Calculated properties

Formula  System  Method  Remark  Areal density of contacts from the film's Al to the electrode's W [per nm²]  Shortest length of contacts from the film's Al to the electrode's W [Å]  Mean length of contacts from the film's Al to the electrode's W [Å]
(0001)-oriented wurtzite AlN between shorted (110)-oriented tungsten electrodes  6 cation planes thick, bcc W strained to fit the film, abrupt single-domain model, at the interface that the polarization points toward  r2SCAN+rVV10  not checked against measurements  26.4  2.74  3.02